Relaxed structures from a DFT study of Na on Mg's site next to Na on Mg's site in MgO (Fm-3m)

They can include metastable forms, forms that only their symmetry keeps from distorting, and reference structures, such as a clean host or a free molecule. Many lattices were held, and may come from another functional. Learned potentials proposed many of the starting structures, and made any amorphous part.

A supercell with the defect (78 Mg, 2 Na and 80 O atoms, charge -1, net moment 1 μB), relaxed in HSE06:
160
Lattice="4.2038 8.4076 -8.4076 8.4076 8.4076 4.2038 8.4076 -8.4076 4.2038" pbc="T T T"
O 6.313 6.311 -6.297
Mg 8.417 6.314 -6.294
Mg 6.291 8.414 -6.314
O 8.421 8.406 -6.292
Mg 4.198 6.311 -6.235
O 8.379 2.131 -4.211
Mg 10.525 2.106 -4.207
O 2.101 4.192 -4.19
Mg 4.193 4.198 -4.19
O 6.298 4.21 -4.204
Mg 8.403 4.203 -4.205
O 10.494 4.222 -4.208
O 4.215 6.292 -4.165
Mg 6.306 6.313 -4.191
O 8.405 6.306 -4.201
Mg 10.507 6.305 -4.203
O 6.311 8.409 -4.187
Mg 8.398 8.409 -4.203
O 10.508 8.4 -4.201
Mg 12.61 8.397 -4.203
O 8.391 10.497 -4.202
Mg 10.486 10.479 -4.204
O 10.504 12.487 -4.204
Mg 12.537 12.504 -4.204
O 8.396 -0.001 -2.093
Mg 10.525 -0.015 -2.141
O 2.102 2.099 -2.102
Mg 4.202 2.099 -2.096
O 6.306 2.102 -2.104
Mg 8.414 2.095 -2.116
O 10.509 2.115 -2.091
Mg 12.606 2.088 -2.123
O 14.712 2.102 -2.1
O 4.203 4.199 -2.098
Mg 6.304 4.199 -2.103
O 8.407 4.202 -2.108
Mg 10.512 4.202 -2.106
O 12.608 4.218 -2.091
Mg 14.71 4.205 -2.102
O 6.308 6.306 -2.102
Mg 8.411 6.303 -2.106
O 10.513 6.307 -2.108
Mg 12.613 6.304 -2.103
O 14.699 6.307 -2.116
Mg 16.831 6.309 -2.084
O 8.409 8.408 -2.105
Mg 10.51 8.406 -2.099
O 12.613 8.406 -2.104
Mg 14.714 8.401 -2.101
Mg 8.407 10.516 -2.105
O 10.509 10.495 -2.093
Mg 12.602 10.499 -2.089
O 14.704 10.521 -2.116
Mg 16.817 10.509 -2.095
Mg 10.505 12.624 -2.11
O 12.606 12.602 -2.094
Mg 14.698 12.626 -2.091
O 12.616 -0.02 -1.996
Mg 6.319 -2.099 -0.005
O 8.4 -2.1 0.006
Mg 10.505 -2.099 0.019
O 2.226 0.005 0.002
Mg 4.235 0.023 0.001
O 6.311 0.002 -0.001
Mg 8.415 -0.003 -0.01
O 10.499 0.012 0.027
Mg 12.604 0.005 0.02
Mg 2.086 2.092 0.002
O 4.217 2.115 0.001
Mg 6.309 2.107 -0.003
O 8.409 2.102 -0.003
Mg 10.51 2.098 -0.006
O 12.605 2.112 0.014
Mg 14.706 2.103 -0.001
Mg 4.206 4.205 0.003
O 6.308 4.195 -0.014
Mg 8.403 4.198 -0.014
O 10.507 4.207 0.002
Mg 12.607 4.199 -0.003
O 14.695 4.19 0.002
Mg 16.825 4.219 -0.002
Mg 6.304 6.31 -0.018
O 8.424 6.292 -0.036
Mg 10.515 6.312 -0.01
O 12.609 6.306 -0.001
Mg 14.698 6.302 -0.005
O 16.694 6.296 -0.004
Na 18.904 6.308 -0.002
Mg 8.404 8.413 -0.018
O 10.523 8.407 -0.011
Mg 12.611 8.412 0.003
O 14.698 8.422 -0.008
Mg 16.813 8.393 -0.005
O 18.809 8.516 -0.003
Mg 10.502 10.508 0.003
O 12.611 10.511 0.002
Mg 14.712 10.513 -0.001
O 6.327 6.301 1.995
Mg 8.403 6.311 2.032
O 8.412 8.388 1.995
Mg 6.313 -4.203 2.103
O 8.407 -4.189 2.091
Mg 10.504 -4.209 2.109
O 6.306 -2.1 2.103
Mg 8.407 -2.102 2.099
O 10.507 -2.1 2.107
Mg 12.61 -2.105 2.11
Mg 6.307 -0.001 2.1
O 8.405 -0.002 2.104
Mg 10.506 0 2.104
O 12.605 0.008 2.11
Mg 14.71 0.008 2.103
Mg 4.202 2.103 2.102
O 6.307 2.087 2.091
Mg 8.4 2.092 2.088
O 10.502 2.116 2.117
Mg 12.606 2.112 2.104
O 14.707 2.11 2.106
O 4.204 4.203 2.102
Mg 6.301 4.217 2.11
O 8.403 4.194 2.095
Mg 10.494 4.218 2.092
O 12.598 4.211 2.115
Mg 14.718 4.21 2.096
O 16.815 4.206 2.102
O 10.519 6.311 2.097
Mg 12.621 6.314 2.093
O 14.702 6.304 2.11
Mg 16.833 6.31 2.078
Mg 10.496 8.413 2.112
O 12.625 8.409 2.092
Mg 14.719 8.406 2.094
O 18.939 6.301 2.207
Na 8.406 -8.394 4.203
O 8.416 -6.183 4.202
Mg 8.411 -4.187 4.204
O 10.523 -4.191 4.204
O 8.405 -2.097 4.2
Mg 10.516 -2.104 4.206
O 12.606 -2.101 4.194
O 10.507 -0.002 4.2
Mg 12.617 -0.004 4.208
O 14.7 0.016 4.18
O 8.415 2.07 4.204
Mg 10.501 2.075 4.206
O 12.587 2.127 4.204
Mg 14.72 2.101 4.207
O 16.815 2.111 4.194
Mg 12.641 4.214 4.205
O 14.716 4.205 4.201
Mg 16.821 4.206 4.204
O 10.45 4.263 4.205
O 8.582 6.13 4.204
O 12.641 6.298 4.207
Mg 10.616 6.38 4.206
O 12.596 0.004 6.287
Mg 14.728 -0.014 6.341
O 14.71 2.119 6.288
Mg 16.811 2.087 6.325
O 12.599 4.213 6.293
